{"formula": "OSe4SnSr3", "sg": "I4cm, no. 108", "case": "non-spin-polarized", "xc": "DFT-r2SCAN", "mass density [g/cc]": 4.84, "cohesive energy [eV atom⁻¹]": 4.31}
{"formula": "Al2Cu5FeO13Sc4", "sg": "P-6m2, no. 187", "xc": "r2SCAN+U", "largest atomic magnetic moment [Bohr magnetons]": 3.66, "Js [T]": 0.00, "FM stabilisation energy against the most favourable competing order [meV per magnetic atom]": -334}
{"formula": "CaFeSi", "sg": "P-6m2, no. 187", "xc": "DFT-r2SCAN", "magnetic moment per atom [Bohr magnetons per atom]": 0.0}
{"formula": "MnO5ScTh", "sg": "Pc, no. 7", "xc": "r2SCAN+U", "cell volume per atom [Å³ per atom]": 12}
{"formula": "O13Sb2Zr4", "sg": "C2/c, no. 15", "xc": "DFT-r2SCAN", "modulus of rigidity [GPa]": 84, "elastic modulus (E) [GPa]": 218}
{"formula": "Th2BeSi2", "sg": "P4/mbm", "xc": "the learned potential PET-MAD, at its own relaxed structure and not DFT's", "volume after relaxation with a machine learning potential [Å³ per atom]": 21.15, "ML-potential energy of formation for structures optimised with the same potential [eV atom⁻¹]": -0.402, "ΔE_MLIP vs. competing phases (all phases MLIP-relaxed) [meV/atom]": 297}
{"formula": "GeB2Se5", "sg": "P-4m2", "xc": "r2SCAN+rVV10", "magnetic moment per atom [Bohr magnetons per atom]": 0.0}
{"formula": "RuWO6", "sg": "P-1", "xc": "r2SCAN+rVV10", "remark": "the magnetic order is undecided", "magnetic moment per atom [Bohr magnetons per atom]": 0.0}
{"formula": "Cu5O4Sc", "sg": "Pmma, no. 51", "xc": "PET-MAD, harmonic, on a structure that the potential relaxed and DFT didn't", "MLIP-predicted lowest ω_opt(Γ) (< 0 if imaginary) [cm⁻¹]": 11, "ω_max(Γ) (MLIP, no LO-TO splitting) [cm⁻¹]": 755, "lowest phonon frequency at cell-doubling wavevectors from a machine-learning potential (negative if imaginary) [cm⁻¹]": 5, "MLIP minimum phonon frequency ω_min (negative if imaginary, otherwise 0) [cm⁻¹]": 0, "upper limit of the phonon spectrum predicted by an ML potential [cm⁻¹]": 755, "average vibrational frequency calculated with a machine-learned force field [cm⁻¹]": 295}
{"formula": "FeLiO6Si2", "sg": "I-42d, no. 122", "xc": "r2SCAN+U", "remark": "the magnetic order is undecided", "magnetic moment per atom [Bohr magnetons per atom]": 0.0}
{"formula": "FeNiSi4", "sg": "P4/mmm, no. 123", "xc": "DFT-r2SCAN", "compression modulus [GPa]": 187}
{"formula": "CrNb15O13", "sg": "P4/nmm", "xc": "DFT-r2SCAN", "modulus of rigidity [GPa]": 126, "elastic modulus (E) [GPa]": 324}